Calculated properties

Task: estimate the DFT-PBEsol result for a film, in (110) orientation, of Li<sub>2</sub>GaPTe (film thickness ~10 Å, plane indexed on the ordered lattice, Ag replacing the outermost Li atoms).
Answer: nearest-neighbor distance averaged over all atoms 2.522 Å, z<sub>max</sub> − z<sub>min</sub> of the atomic positions 7.894 Å and nearest-neighbour distance from a substitution site to the rest of the slab 2.431 Å

Q: What does HSE06@PBE give for the (11-20) surface of GaAlN2 (space group P3m1) (9.4 Å film)?
A: The E<sub>vac</sub> − E<sub>VBM</sub> is 6.7 eV.

Q: What does DFT-PBE give for antimony incorporated on the germanium sublattice (site 1 of 5) in Si<sub>6</sub>CGe<sub>5</sub> (space group P3m1, #156) (site fraction 1/15)?
A: The ΔE<sub>sub</sub> is 1.0 eV.

Task: estimate the DFT-PBE result for a neutral N interstitial in GeSi2N4 (space group P21/m) (28-atom cell).
Answer: total spin magnetic moment of the cell 1 μ_B and highest spin magnetic moment among all atomic sites 0.544 μ_B